Computed values

Task: estimate the r²SCAN+rVV10 result for an F atom (in F5W; bonded to W, and to Hf of the surface; F-W 1.98 Å, F-surface Hf 2.17 Å) of the adsorbed product of the step WF6 → WF5* + F* on bare m-HfO2(-111) surface (surface concentration Γ = 0.76 nm⁻²) (remark: the product may have lower forms).
Answer: height above the topmost non-hydrogen atom of the adsorbate-free surface 1.0 Å